Formula	Space group	Method	DOS near EF (about ±0.4 eV) [states/eV per atom]
Sc4Se3S	Cmmm	r2SCAN+SOC	0.500